Computed values

1. near-interface V_S–N defect in an a-HfO2/ML MoS2 stack, defect depth 1.5 Å from interface 1, host monolayer MoS2: HSE06+D3(BJ) (remark: one site in one model) net spin moment of the cell at charge -1 0.00 Bohr magnetons, closest-neighbor bond length of the N atom, to Mo, charge state -1 1.997 Å, atomic charge of N in the intrinsic atomic orbital basis, charge state -1 -0.69 e
2. tetragonal Ta4N5 in #87, chromium incorporated on the tantalum sublattice, Δμi ≤ 0 and vacancy E_f ≥ 0 as the only bounds on the rich limits, no limits from other compounds: RPBE on r²SCAN geometries (remark: not checked against measurements) solution energy of Cr under Ta-rich conditions, relative to bulk Cr 1.58 eV, solution energy of Cr under N-rich conditions, relative to bulk Cr -0.18 eV